First-principles data

IrSi (space group Pnma, orthorhombic), vacancy-assisted Rh migration, substitutional on the Ir site, paired with an Ir vacancy, b < a < c setting by r2SCAN (remark: not checked against measurements) → vacancy–solute binding energy, positive for attraction 0.01 eV
monoclinic HfO2, Mn substituting for Hf, 1 × 10^20 defects per cm^3, each with charge -2 and 5 unpaired electrons, no scattering by free carriers, mean over crystal directions by r2SCAN + T-matrix and Boltzmann transport (remark: this method missed its lab check on dopants that give free carriers; the defect's scattering is probably a little low; leaves out scattering by the defect's spin or reorientation; the host's anharmonic force constants fit less well than usual) → phonon thermal conductivity at 300 K with defect-induced force-constant changes but no mass difference 10.6 W/m·K
bulk GaP (F-43m) in which Be substitutes for 6.25% of the Ga (N_Be = 1.5×10²¹ cm⁻³), periodic charge-neutral doping, pristine r2SCAN lattice constants, SOC not included by TASK on r2SCAN geometries (remark: not checked against measurements) → L-valley energy relative to the conduction band minimum in the undoped host 0.239 eV, Δ(EL − Ec) of the L conduction valley on doping -0.015 eV, energy of the zone-centre electron valley measured from the conduction-band edge, without doping 0.808 eV, Γ-valley energy relative to the conduction band edge (doped minus undoped) -0.008 eV
Ir3 cluster adsorbed on the clean (001) surface of monoclinic WO3, unreacted with the surface by rev-vdW-DF2 (remark: the same calculation in r2SCAN+rVV10 missed its lab check) → E_upright/heaped − E_flat 0.52 eV
gas-phase dissociation BBr3(NHMe2)⁺ → BBr2(NHMe2)⁺ + Br by ωB97M-V//ωB97X-D3(BJ) (remark: not checked against measurements) → reaction energy for dissociation at 0 K 0.44 eV
rutile GeO2, Co substituting for Ge, charge 0, spin 1/2, about D2h symmetry, nucleus: O with 3 Ge at 1.86 to 1.91 Å, 3.46 Å from the atom with the most spin, mean of 4 alike by HSE06 → ¹⁷O principal hyperfine coupling constant (smallest in magnitude) -0.10 MHz, oxygen-17 hyperfine interaction tensor eigenvalue with the middle absolute value 0.28 MHz, largest-magnitude principal value of the ¹⁷O hyperfine tensor 0.89 MHz, core contribution to the ¹⁷O Fermi contact term 0.05 MHz
α-cristobalite SiO2(101) slab terminated by 4.9 single Si–OH groups per nm² of surface, etch step (*O)2HfF2 + H2O(g) → (*O)HfF2(OH) + *OH (H2O breaking the Hf-O back bond; once the site has reacted with 1 HF; Hf in place of the reacting Si atom; the site also has a dative bond to *OH), simulation box with 1.63 nm² in-plane area by RPBE//r2SCAN+rVV10 (remark: r2SCAN+rVV10 missed its lab check on barriers) → Ea (reverse) 0.07 eV
wurtzite BeO (space group P63mc, hexagonal), Se substituting for O by G₀W₀@r2SCAN + r2SCAN relaxation energies (remark: an unsure finite-size correction; the carriers may be the host's own; a charge may not be stable; the host's gap may be too narrow; not converged with the cell's size; not checked against measurements) → trap level Et − Ev (+6/+4) 0.92 eV